First-principles data

| crystal | space group | system | theory | remark | result |
|---|---|---|---|---|---|
| In3AlP4 | P-43m | +2.4% biaxial strain in the (001) plane, other dimensions held | r²SCAN | - | lowest zone-center optical phonon frequency (negative if imaginary) 73.51 cm⁻¹; relative permittivity εr (electronic contribution, averaged over directions) 9.265 |
| Hf4Cr3N7 | C2/m | - | PBEsol | - | magnetic moment per atom 0.50 μB per atom |
| CaPb₂Sn₃O₉ | P4mm | - | MACE-MPA-0+D3(BJ) (machine-learned potential) | - | cell volume per atom 13.7 Å³ per atom |
| ordered In₀.₅Ga₀.₅Se | R3m | - | PBEsol+D3 | - | cell volume per atom 25.5 Å³ per atom |
| HfZrS2Se2 | - | sheet, +2% biaxial strain in its plane | r²SCAN | - | strain energy Es 8.933 meV atom⁻¹; mean in-plane stress (σxx + σyy)/2 (negative in compression) 1.751 N/m |
| ordered Sn₀.₅₆₂₅Si₀.₄₃₇₅ | Pm | - | WC | - | calculated VBM–CBM gap 0.00 eV |
| ordered Ga₁.₅Al₀.₅O₃ | R3 | -1% (0001) biaxial strain | PBE | - | me* 0.27 m_e |
| TlGaS₂ | - | 2D sheet, in-plane strain: +2%, biaxial | r²SCAN | doubtful | valence band maximum below the vacuum level 7.02 eV |